formula & case & theory & remark & energy relative to the bulk rutile (P42/mnm) phase without strain [meV per cation] & energy of the equally strained crystal that it was cut from relative to the bulk rutile (P42/mnm) phase without strain [meV per cation] \\
\hline
a free-standing (001) film of 10 cation layers cut from rutile (P42/mnm) TiO2 & at +2% biaxial strain, bare & LDA on r2SCAN+rVV10 geometries & not checked against measurements; these methods wrongly put other TiO2 phases below rutile & 473.8 & 49.3 \\